Computed values

[DFT-r2SCAN] O vacancy in a-Ga2O3, S2 (180-atom structural model) (remark: a learned potential made the glass; not checked against measurements): average relative energy across all O sites, each only locally relaxed, with the most stable configuration found as zero, charge +2 = 2.17 eV, standard deviation of the site-resolved energy over all O sites for q = +2, each only locally relaxed = 0.91 eV
[DFT-r2SCAN] O-vacancy defect in low-density a-InGaZnO4 (5.53 g cm⁻³), S1 (168-atom structural model) (remark: a learned potential made the glass; not checked against measurements): average relative energy across all O sites, each only locally relaxed, with the most stable configuration found as zero, charge +2 = 1.63 eV, standard deviation of the site-resolved energy over all O sites for q = +2, each only locally relaxed = 0.73 eV